First-principles data

## OH-terminated α-cristobalite SiO2(101) with 4.9 single Si-OH groups per nm², band of the antisymmetric Si-O stretch of O bonded to two Si (one mode per cell) at the reacting site before the step O-SiMe3* + MgCp2 → O-Mg(C5H5)* + Si(C5H5)Me3 (earlier: SiMe3(NMe2) binds at O-H and loses NMe2 as HNMe2), 1.6 nm² supercell
DFT-PBEsol results
remark: not checked against measurements
infrared intensity (per cell, field normal to the surface): 310 km/mol

## AlN(10-10) slab with a single H adsorbed on every top-layer N and a single NH2 on every top-layer Al, band of the N-C stretch of CH3 bonded to N (mixed with the N-C stretch of CH2 bonded to C and N; C-C stretch of CH3 bonded to C; the highest in wavenumber of 3 such; one mode per cell) at the reacting site after the step N-H* + Hf(NEtMe)4 → N-Hf(NEtMe)3* + HNEtMe, 0.9 nm² supercell
rev-vdW-DF2 results
remark: not checked against measurements; the product may have lower forms
infrared intensity (per cell, field normal to the surface): 1.8 km/mol

## bare Ru(0001), band of the umbrella of CH3 bonded to two Ru (mixed with the antisymmetric deformation of CH3 bonded to two Ru; one mode per cell) at the reacting site after the step AlMe3 → AlMe2* + Me*, 1.0 nm² cell
rev-vdW-DF2 results
remark: not checked against measurements; the product may have lower forms
infrared intensity (per cell, field normal to the surface): 2.8 km/mol

## amorphous InGaZnO4 with 6.9 OH per nm², band of the antisymmetric C-H stretch of CH3 bonded to Sn (4 modes per cell) at the reacting site after the step O-SnMe3* + H2O → O-SnMe2(OH)* + CH4 (earlier: SnMe4 binds at O-H and loses Me as CH4), 1.2 nm² cell
rev-vdW-DF2 results
remark: not checked against measurements; one small patch, and a learned potential made the glass; the product may have lower forms
infrared intensity (per cell, field normal to the surface): 2.1 km/mol

## β-Si3N4(0001) surface terminated with 6.0 NH2 and 6.0 NH per nm², band of the bend of NH bonded to two Si (2 modes per cell) at the reacting site before the step N-H* + Si(nPr)Cl3 → N-Si(nPr)Cl2* + HCl, 1.5 nm² supercell
rev-vdW-DF2 results
remark: not checked against measurements
infrared intensity (per cell, field normal to the surface): 22 km/mol

## Ir(111) with 0.25 ML of O in fcc hollows, (2×2), band of the C-C stretch of CH bonded to two C and Ru (mixed with the bend of CH bonded to two C and Ru; the 2nd highest in wavenumber of 4 such; 5 modes per cell) at the reacting site after the step Ru(EtCp)2 → C14H17Ru* + H* (Ru(EtCp)2 dissociates at a C-H bond of an ethyl's CH3), 1.0 nm² supercell
r2SCAN+rVV10 results
remark: not checked against measurements; the product may have lower forms
infrared intensity (per cell, field normal to the surface): 0.8 km/mol

## Si(100)-p(2×2) (clean, buckled dimers), band of the antisymmetric deformation of CH3 bonded to N (4 modes per cell) at the reacting site after the step SiMe3(NMe2) → SiMe3* + NMe2*, 1.2 nm² supercell
DFT-PBEsol results
remark: not checked against measurements; the product may have lower forms
infrared intensity (per cell, field normal to the surface): 4.3 km/mol

## α-Al2O3(0001) (hydroxylated, bridging OH: 15.3 nm⁻²), band of the O-H stretch of hydrogen-bonded OH bonded to two Al (the lower in wavenumber of 2 such; 3 modes per cell) at the reacting site before the step O-SiMe3* + ZnEt2 → O-ZnEt* + SiMe3Et (earlier: SiMe3(NMe2) binds at O-H and loses NMe2 as HNMe2), 1.4 nm² supercell
r2SCAN+rVV10 results
remark: not checked against measurements
infrared intensity (per cell, field normal to the surface): 4.6 km/mol

## 2×2 In0.5Ga0.5P(001) surface under H coverage, band of the bend of PH bonded to Ga, In and P (the lower in wavenumber of 2 such; one mode per cell) at the reacting site before the step Zn(CH3)2(g) + H* → ZnCH3* + CH4(g) (at a surface P atom; with one H on each dimer), 1.3 nm² supercell
DFT-PBEsol results
remark: not checked against measurements
infrared intensity (per cell, field normal to the surface): 0.0 km/mol

## hydroxylated m-HfO2(001) with 7.6 bridging OH/nm², band of the bend of OH bonded to two Hf and Mo (the higher in wavenumber of 2 such; one mode per cell) at the reacting site before the step O-H* + O-MoO2Cl* → (O)2MoO2* + HCl (earlier: MoO2Cl2 binds at O-H and loses Cl as HCl), 1.1 nm² supercell
DFT-PBEsol results
remark: not checked against measurements
infrared intensity (per cell, field normal to the surface): 31 km/mol

## Ge(100)-p(2×2) (clean, buckled dimers), band of the symmetric Hf-N stretch of N bonded to two C and Hf (mixed with the rock of CH3 bonded to N; symmetric N-C stretch of CH3 bonded to N; one mode per cell) at the reacting site after the step Hf(NMe2)4 → Hf(NMe2)3* + NMe2*, 1.3 nm² supercell
DFT-PBEsol results
remark: not checked against measurements; another conformer than in r2SCAN+rVV10; the product may have lower forms; rough, from few k-points
infrared intensity (per cell, summed over both in-plane directions): 1.8 km/mol

## bare (110)-oriented Mo, band of the C-C stretch of CH bonded to two C and Ru (mixed with the bend of CH bonded to two C and Ru; the higher in wavenumber of 2 such; 2 modes per cell) at the reacting site after the step RuCp2 → Ru(C5H5)* + C5H5*, 1.1 nm² supercell
DFT-PBEsol results
remark: not checked against measurements; the product may have lower forms
infrared intensity (per cell, field normal to the surface): 0.2 km/mol